DFT results

formula, space group, system, theory, mean outward displacement of first-shell atoms from the defect site [Å], maximum displacement of a host atom from its unrelaxed position [Å]
Sn3SiO8, Cmmm, "V_{O}⁰ (next to 3 Sn), 24-atom cell", PBE, -0.096, 0.155
GeBiSb3Se7, P3m1, "Se_{Sb}⁰ (site 3 of 3), 36-atom cell", r2SCAN+rVV10, 0.114, 0.211
O3-NaCoO2, R-3m, "neutral O vacancy, 28-atom cell", PBEsol, -0.047, 0.059
HfTiO4 (hafnium titanate), P21/m, "Hf_{Ti}⁰, 24-atom cell", PBEsol, 0.085, 0.451